Th5SbTe4 (P4/mmm), element: Te; PBEsol, harmonic; lowest optical phonon at Γ (negative if imaginary) by PBEsol 38 cm⁻¹; highest phonon at Γ without the LO shift by PBEsol 140 cm⁻¹; lowest phonon among the waves that double the cell (negative if imaginary) by PBEsol 20 cm⁻¹; most imaginary phonon (negative, or 0 if there is none) by PBEsol 0 cm⁻¹; top of the phonon spectrum by PBEsol 145 cm⁻¹; mean phonon frequency by PBEsol 104 cm⁻¹
SrCu4As2 (R-3m, rhombohedral); PBEsol, harmonic; lowest optical phonon at Γ (negative if imaginary) by PBEsol 62 cm⁻¹; highest phonon at Γ without the LO shift by PBEsol 209 cm⁻¹; lowest phonon among the waves that double the cell (negative if imaginary) by PBEsol -42 cm⁻¹; most imaginary phonon (negative, or 0 if there is none) by PBEsol -42 cm⁻¹; top of the phonon spectrum by PBEsol 226 cm⁻¹
Hf8Ni4N (Imma); PBEsol, harmonic; lowest optical phonon at Γ (negative if imaginary) by PBEsol 33 cm⁻¹; highest phonon at Γ without the LO shift by PBEsol 547 cm⁻¹; lowest phonon among the waves that double the cell (negative if imaginary) by PBEsol -19 cm⁻¹; most imaginary phonon (negative, or 0 if there is none) by PBEsol -19 cm⁻¹; top of the phonon spectrum by PBEsol 548 cm⁻¹